Computed values

amorphous InGaZnO_x (In/Ga/Zn molar ratio 3/1/1), O atom (bonded to 3 In and 1 Ga; 2.72 Å from the defect) at an O vacancy holding two H (charge 0; as two H on metals; the missing O was bonded to 4 In; nearest metals In at 2.1 Å, In at 2.2 Å, In at 2.4 Å, In at 2.6 Å and In at 3.8 Å) / r2SCAN meta-GGA (remark: such values missed their lab check; a learned potential made the glass; the structure isn't a minimum in HSE06) / quadrupole coupling C_Q of ¹⁷O: 1.59 MHz / field-gradient asymmetry η: 0.39
gaseous Nb(CH3)4F / ωB97X-D3(BJ) / dipole moment: 0.61 D
single Ga adatom on the Au(100) surface / r2SCAN+rVV10 (remark: this method missed its lab check on barriers) / hopping diffusion barrier in the easiest direction: 0.587 eV
AlI$_3$ on Al/Ni-terminated NiAl(110) with 3.2 preadsorbed CH$_2$CHCH$_2$ per nm², 0.94 nm² cell / rev-vdW-DF2 (remark: this method missed its lab check on clean surfaces; the layer rearranges into a higher form than its reference, and a lower one may exist) / adsorption energy (negative if bound): -1.76 eV
non-crystalline InGaZnO$_4$ formed by cooling at 3 kelvin per picosecond, O atom (bonded to 1 In and 2 Ga at 1.83 to 2.13 Å), defect-free, quenched sample 6 / HSE06 on r2SCAN geometries (remark: such values missed their lab check; a learned potential made the glass) / quadrupole coupling C_Q of ¹⁷O: 5.00 MHz
alpha-quartz GeO2 in P3121, Cd on Ge's site / HSE06 hybrid DFT / distance from the Cd atom to its nearest neighbour, O (charge -2): 2.11 Å / displacement of the Cd atom from the lattice site (charge -2): 0.23 Å
α-cristobalite SiO2(101) with 4.9 F per nm², ligand transfer F* + AlH(CH3)2 → H* + AlF(CH3)2, which hands H to a top Si atom (originally bonded to 3 O and 1 F), 1.63 nm² cell / r2SCAN+rVV10 (remark: not checked against measurements) / adsorption energy before reaction (negative if bound): -0.53 eV / reaction energy (from the separated reactants to the separated products): -0.49 eV / reaction energy (from the separated reactants to the adsorbed products, before desorption): -1.10 eV / desorption energy of the gaseous product: 0.61 eV
hydrogen-passivated germanium (001) 2×1 surface at −1.5% strain parallel to the surface, reaction H* + H* → H2(g) (recombinative desorption) at neighbouring atoms of two dimers in one row (Ge-H and Ge-H), 2.48 nm² cell / transition-state theory on rev-vdW-DF2//r2SCAN+rVV10 (remark: r2SCAN+rVV10 missed its lab check on barriers) / log10 of the rate constant of crossing the barrier in s⁻¹ (300 °C): 3.3 / log10 of the rate constant of crossing the barrier in s⁻¹ (400 °C): 5.0 / log10 of the rate constant of crossing the barrier in s⁻¹ (500 °C): 6.2
Ru(hfac)2(CO)2 adsorbed on Ru(0001) precovered with 23.9 B per nm², 1.59 nm² cell, hfac: hexafluoroacetylacetonate / r2SCAN+rVV10//rev-vdW-DF2 (remark: the same calculation in rev-vdW-DF2 missed its lab check on clean surfaces; the search may have missed a lower arrangement of the layer) / adsorption energy (negative if bound): -1.36 eV
solid Zr(C15H39N4Si3)(Me) (C15H39N4Si3 has SMILES C[Si](C)(C)[N-]CCN(CC[N-][Si](C)(C)C)CC[N-][Si](C)(C)C), molecular crystal, space group Pbca, 8 formula units per primitive cell / r2SCAN+rVV10//rev-vdW-DF2 (remark: the same calculation in rev-vdW-DF2 missed its lab check on differences between like compounds) / static sublimation energy (no vibrations): 122.9 kJ/mol / sublimation enthalpy at 298 K (estimated as the static energy minus 2RT): 118.0 kJ/mol
anion-doped polar o-Hf$_{0.5}$Zr$_{0.5}$O$_2$ with 3.12% of the anion sites occupied by C and 3.12% of the O sites vacant as charge compensation, stress-free, one quasi-random Hf16Zr16C2O60 cell, single domain, axis 1 the long one and 3 along the polarization as counted from fluorite / HSE06 hybrid DFT (remark: not checked against measurements) / piezoelectric constant e33: -0.68 C/m² / piezoelectric constant e31: -1.20 C/m² / piezoelectric constant e32: -1.08 C/m² / piezoelectric constant e15: -0.11 C/m² / piezoelectric constant e24: 0.74 C/m²
clean AlN(10-10), reaction Mg(C5H5)2(g) → MgC5H5* + C5H5* (dissociative adsorption; MgC5H5 goes to the Al atom and C5H5 to the N atom) at two top atoms that face each other across a trough (bare Al and bare N), 1.23 nm² cell / r2SCAN+rVV10 (remark: this method missed its lab check on barriers; a higher saddle may lie on the way; a lower path may exist; crowded by its periodic images; the saddle covers only part of the step) / activation barrier (from the adsorbed state): 3.86 eV / transition-state energy (relative to the separated reactants): 0.35 eV
OH-covered monoclinic HfO$_2$($\bar{1}$11) (2.3 terminal OH nm⁻², 2.3 bridging OH nm⁻²), band of the O-H stretch of weakly hydrogen-bonded OH bonded to Hf (2 modes per cell) at the reacting site after the step Mo(CO)6 → Mo(CO)5* + CO, 1.3 nm² cell / r2SCAN+rVV10 (remark: the product may have lower forms) / mean length of the stretching bonds: 0.962 Å / Cartesian force constant between the bond's two atoms (along the bond): 49.4 eV/Å² / hydrogen-bond length from H to O: 2.51 Å
O diffusion along the coincidence interface of Ru(0001) with TiN(001), matched at 16:11 surface cells, rotated by 4.3°, TiN strained by 3.1% and -0.2% / RPBE (remark: the same calculation in r2SCAN missed its lab check; an idealized interface) / segregation energy from its most stable site in bulk Ru (negative if bound): -2.22 eV
Ga DB (As_2O back-bonded) near Al$_2$O$_3$/In$_{0.5}$Ga$_{0.5}$As(001) with cation termination, 0.5 Å into the In0.5Ga0.5As from interface 2, the lower cation-terminated (001) face of In0.5Ga0.5As against Al2O3, total charge 0, reaction: Ga-H → bare Ga + H on a nearby anion / RPBE (remark: one path at one site in one model; the products have a lower arrangement; not checked against measurements) / reverse barrier: 0.26 eV / reaction energy (final less initial state): 0.62 eV
non-crystalline Si$_2$N$_2$O with 1.7 NH$_2$, 3.4 OH and 3.4 NH terminations per nm², intact adsorbed HfCl4, coverage 0.85 per nm² / r2SCAN on r2SCAN+rVV10 geometries (remark: one small patch, and a learned potential made the glass; the surface is metastable, as it has a lower form) / shift of the vacuum level by the adsorbate (relative to the adsorbate-free surface): 1.22 eV
wurtzite ZnO in P63mc, Be on Zn's site next to a vacancy of Zn, in the lowest form on its migration path / DFT (PBEsol) (remark: a rival form or path lies close; not checked against measurements) / relaxation volume (charge -2, Fermi level at the valence band top): -12.0 Å³ / relaxation volume (charge -2, Fermi level at the conduction band bottom): -15.2 Å³
amorphous In-Ga-Zn oxide (In:Ga:Zn = 4:2:3), In atom (neighbours O at 2.14, 2.15, 2.18, 2.23, 2.23 and 2.37 Å; nearest metal Zn at 3.02 Å; 4.8 Å from the defect) at an O vacancy with one H 2.8 Å away (charge 0; as H on metal; the missing O was bonded to 2 In and 1 Ga; the metals nearest to the vacant site are Ga at 1.8 Å, Ga at 2.3 Å, In at 2.4 Å, Zn at 2.5 Å and In at 2.9 Å) / LAK on r2SCAN geometries (remark: a learned potential made the glass; it may ionize in a larger cell; this form is never the stable one in HSE06) / net s spin on the atom (in its PAW sphere): 0.003 electrons / net p spin on the atom (in its PAW sphere): 0.002 electrons / net d spin on the atom (in its PAW sphere): 0.001 electrons
Ir in Fm-3m, adsorbed atomic H on the (111) surface, unreconstructed, with the B step (close-packed, with a triangular microfacet), on the vicinal (332) surface with terraces 12.5 Å wide, one H per 8.1 Å of step, with H in the terrace's middle, bonded to 2 Ir of the terrace / DFT (PBEsol) (remark: not checked against measurements; on a coarse k-mesh; may be a saddle) / energy above its best site in the terrace's middle: 0.06 eV
greenockite (cadmium sulphide), Bi$_{\mathrm{Cd}}$ center / DD-RSH-CAM (remark: spin-orbit coupling matters here, and is left out; a charge may not be stable) / transition level above valence band (+2/+1): 0.28 eV / transition level below conduction band (+2/+1): 2.53 eV
Zr(NMe2)4 adsorbed on clean Pt(111), coverage 0.94 per nm², intact / r2SCAN+rVV10 / shortest bond from adsorbate Zr to surface Pt: 2.82 Å / shortest bond from adsorbate N to surface Pt: 2.09 Å / largest change in Zr-N bond length on adsorption: 0.322 Å / largest change in C-N bond length on adsorption: 0.025 Å
gallium(III) nitride, Li$_{\mathrm{i}}$–Cd$_{\mathrm{Ga}}$ center, charge +1, spin 1/2, about Cs symmetry, nucleus: Cd with 4 N at 2.10 to 2.21 Å and 1 Li at 2.40 Å, part of the defect, 2.19 Å from the atom with the most spin / HSE06 hybrid DFT (remark: the isotropic part lacks core polarization) / isotropic ¹¹¹Cd hyperfine coupling a: 413 MHz / axial ¹¹¹Cd hyperfine coupling b (A∥ = a + 2b): -48.7 MHz
AlAs (F-43m) with Se on 3.12% of the As sites (6.8×10²⁰ cm⁻³), periodic array of neutral dopants, at the undoped r2SCAN lattice, no spin-orbit coupling / TASK on r2SCAN geometries (remark: not checked against measurements) / Fermi level above the conduction band edge (undoped host with as many electrons in rigid bands): 0.351 eV / density of states at the Fermi level (undoped host with as many electrons in rigid bands): 3.3e+21 per eV per cm³
aluminum antimonide in F$\bar{4}$3m, Te_Sb substitutional defect at a 30° Shockley partial with Al core, Burgers vector 1/6⟨112⟩, line along ⟨110⟩, glide plane (111), core structure: glide set, with its core atoms paired along the line, one defect per 17.5 Å of line / r2SCAN meta-GGA / distance from Te to its nearest atom (in the bulk, charge +1): 2.77 Å / Löwdin charge of Te (in the bulk, charge +1): 0.12 e